Computed values

Crystal, Symmetry, System, Functional, Remark, Result
gaseous Re(OH)4⁺, -, "singlet, cation of: tetrahydroxorhenium", ωB97X-D3(BJ), -, central atom–ligand distance d(Re–O) 1.805 Å; θ_min(O–Re–O) 94 degrees; maximum O-Re-O angle 143 degrees
low-k organosilicate glass (SiCOH) with a 1:3 CH3:Si ratio (Si30C10O55H30 supercell), -, "reaction Si-O + HF → Si-F + H-O of one molecule with one Si-O bond, scission of a representative 1.6 Å bond, with 4 O around the attacked silicon and 2 Si subtending 164° at the leaving oxygen", transition-state theory on r²SCAN+rVV10, not checked against measurements; the glass is a bond-switching model; the highest of 2 saddles; a higher saddle may lie on the way; no tunnelling or back reaction, "log10 of the pre-exponential factor in s⁻¹ at 25 °C, including the zero-point contribution 12.9; log10 of the rate constant in s⁻¹ from the pre-reaction complex at 400 °C 1.8; log₁₀ of the pseudo-first-order rate constant per bond in s⁻¹, in equilibrium with gas at 1 bar and 400 °C -1.7; log10 of the pre-exponential factor in s⁻¹ at 400 °C, including the zero-point contribution 12.3; log10 of the rate constant in s⁻¹ from the pre-reaction complex at 900 °C 6.0; log₁₀ of the pseudo-first-order rate constant per bond in s⁻¹, in equilibrium with gas at 1 bar and 900 °C 1.3"
anatase TiO2, I41/amd, "Cl migration by the interstitial mechanism, path: the lowest for long-range travel within one plane, charge -1", DFT-r2SCAN, not checked against measurements, diffusion energy barrier 0.59 eV
hydroxylated (-111) surface of monoclinic HfO2 with 2.3 terminal and 2.3 bridging OH groups per nm², -, "surface O atom (bonded to 3 Hf, and to Si of the adsorbate; 1.3 Å below the adsorbate-free surface's top heavy atom) beside intact adsorbed trisilylamine, surface coverage 0.76 nm⁻²", PBEsol ΔSCF on r²SCAN+rVV10 geometries, "its lab check passed, but had no case like this", BE(O 1s) relative to E_vac of the surface prior to adsorption (single-line experimental calibration) 535.62 eV; ΔBE(O 1s) vs. the substrate peak 0.27 eV
BaPtAs2, Cmcm, "r2SCAN structure, axes c < a < b", DFT-HSE06, -, areal ballistic conductance for transport normal to the (001) plane 0.394 ×10¹⁵ S/m²; areal ballistic conductance for transport normal to the (100) plane 0.352 ×10¹⁵ S/m²; areal ballistic conductance for transport normal to the (010) plane 0.174 ×10¹⁵ S/m²; areal ballistic conductance for transport normal to the (110) plane 0.345 ×10¹⁵ S/m²; areal ballistic conductance for transport normal to the (101) plane 0.401 ×10¹⁵ S/m²; areal ballistic conductance for transport normal to the (011) plane 0.387 ×10¹⁵ S/m²
bridged organosilica glass (SiCOH) with 25% CH2 and 75% O bridges (simulated as Si32C16O48H32), -, "reaction Si-C + HCl → Si-Cl + H-C of one molecule with one Si-C bond, single representative site, Si-C length 1.85 Å, attacked Si coordination 2 O + 2 C, leaving C coordination 2 H + 2 Si, angles at C of 110, 110 and 111 deg to the bond, intact molecule beside it", r²SCAN+rVV10, the glass is a bond-switching model, net charge on the attacked Si by Bader partitioning 3.03 e; QTAIM charge of the leaving C atom -1.48 e; Bader charge on the Cl atom of the molecule -0.34 e; net Bader charge on the transferring H 0.33 e
near-interface Si vacancy in HfO2/Si(001), -, "interface 1: upper (001) face of Si next to HfO2, distance into Si: 8.5 Å, site coordination: 4 Si", DFT-r2SCAN, one site in one model; the defect moves or rebonds away from this site; not converged with the cell's size; the same calculation in HSE06 missed its lab check, "effective electron correlation energy, U_eff, of the defect in charge state 0 0.37 eV; effective electron correlation energy, U_eff, of the defect in charge state -1 0.36 eV; effective electron correlation energy, U_eff, of the defect in charge state -2 0.71 eV"
"zinc-blende SiC (3C, F-43m) with 6.25% As substitution on the C sublattice (3.0×10²¹ dopants/cm³)", -, "periodic charge-neutral doping, pristine r2SCAN lattice constants", DFT-r2SCAN, not checked against measurements, "shift of the Fermi level relative to the conduction band edge due to spin-orbit coupling (rigid-band undoped host, same electron count) 0.000 eV"
electron-induced heterolytic cleavage IrO3 → IrO2⁺ + O⁻ in the gas phase, -, -, ωB97M-V//ωB97X-D3(BJ), not checked against measurements; the double hybrid and the other functionals disagree, thermochemical threshold Eth(0 K) 13.26 eV
amorphous form of InGaZnO4, -, "O atom (bonded to 1 In and 2 Zn; to 1 In and 3 Zn without the defect; 1.77 Å from the defect) at an O vacancy holding two H (charge +2; as one H on metal and a hydroxyl; the missing O was bonded to 3 In and 1 Ga; nearest metals In at 2.1 Å, In at 2.2 Å, Ga at 2.3 Å, In at 2.4 Å and Ga at 3.4 Å)", DFT-r2SCAN, such values missed their lab check; a learned potential made the glass, electric quadrupole coupling constant C_Q of the O-17 nucleus 3.89 MHz; electric-field-gradient (EFG) asymmetry η 0.37
ruthenium monoaluminide, No. 221, "one-dimensional strain normal to (110), laterally clamped", RPBE, -, tensile stress (true) at 1.2% extension 3.91 GPa; tensile stress (true) at 3% extension 9.16 GPa; tensile stress (true) at 6% extension 16.4 GPa; tensile stress (true) at 9% extension 21.9 GPa; tensile stress (true) at 12% extension 26.1 GPa; tensile stress (true) at 15% extension 29.1 GPa
"stack of MoS2, WS2 and WS2 (bottom to top) in AbA BcB CbC stacking", -, "stacking notation starts at the bottom, capitals mark anions, common in-plane lattice imposed on the layers", rev-vdW-DF2 with spin-orbit coupling, not checked against measurements, CBM weight on layer 2 from the bottom 0.00 %; CBM weight on layer 3 from the bottom 0.00 %
amorphous In-Zn oxide (In:Zn = 1:1), -, "O atom (bonded to 1 In and 3 Zn; 3.09 Å from the defect) at an O vacancy holding one H (charge +1; as H on metal; the missing O was bonded to 4 In; nearest metals In at 2.1 Å, In at 2.2 Å, In at 2.2 Å, In at 2.4 Å and Zn at 3.5 Å)", DFT-r2SCAN, such values missed their lab check; a learned potential made the glass, electric quadrupole coupling constant C_Q of the O-17 nucleus -1.16 MHz; electric-field-gradient (EFG) asymmetry η 0.20
zinc-blende indium monoarsenide, No. 216, rhenium replacing indium (ReIn), r²SCAN+rVV10 with HSE06 band edges, this method missed its lab check, lowest charge state that is stable 0.00 e
isolated F⁰–Rh⁰ atom pair, -, "zero of energy at infinitely separated atoms, lowest electronic state obtained", scalar-relativistic CCSD(T), not checked against measurements, interaction energy at a separation of 0.7 Å 239.0 eV; interaction energy at a separation of 0.8 Å 139.2 eV; interaction energy at a separation of 0.9 Å 83.42 eV; interaction energy at a separation of 1 Å 49.87 eV; interaction energy at a separation of 1.1 Å 28.83 eV; interaction energy at a separation of 1.2 Å 15.58 eV
amorphous In-Ga-Zn oxide (In:Ga:Zn = 10:1:1), -, "In atom (bonded to 5 O at 2.02 to 2.26 Å), defect-free, quenched sample 4", HSE06 on r²SCAN geometries, "such values missed their lab check, which had only other elements; a learned potential made the glass", ¹¹⁵In NMR quadrupolar coupling parameter C_Q -390 MHz